Simulation summary

The reaction SiHCl3(g) → SiHCl2* + Cl* (dissociative adsorption; the two halves go to the two atoms of one dimer) at whichever two nearby dimer atoms give the lowest path (bare Si and bare Si) on bare Si(001)(2×1) in a four-dimer periodic model (1.18 nm² cell) was studied in r2SCAN+rVV10, where its zero-point correction to the activation barrier (from the adsorbed state) equals -0.01 eV, its zero-point correction to the transition-state energy (relative to the separated reactants) equals 0.00 eV, its zero-point correction to the adsorption energy before reaction equals 0.01 eV and its zero-point correction to the reaction energy (from the separated reactants to the product) equals 0.03 eV.